Simulation summary

Al2WTe4 (P422); r²SCAN+rVV10; net moment: 0.0 μB/atom